Computed values

formula  symmetry  method  result
Sc5NiRu4  P4/mmm  r2SCAN  elastic stiffness C11 263 GPa; elastic stiffness C12 84.1 GPa; elastic stiffness C13 86.3 GPa; elastic stiffness C33 252 GPa; elastic stiffness C44 45.8 GPa; elastic stiffness C66 49.4 GPa
TlUWO6  Imma  r²SCAN+U  average Bader volume of Tl 36.2 Å³; average Bader volume of U 15.5 Å³; average Bader volume of W 8.5 Å³; average Bader volume of O 15.7 Å³